DFT results

gaseous Zr(NHMe)(NMe2)3⁻, doublet, anion of: tris(dimethylamido)(methylamido)zirconium by ωB97X-D3(BJ) (remark: the ion is at best metastable) => minimum Zr–N distance between central atom and ligand 2.114 Å, longest Zr–N distance from the central atom to a ligand 2.141 Å, smallest N–Zr–N bond angle 96 deg, θ_max(N–Zr–N) 150 deg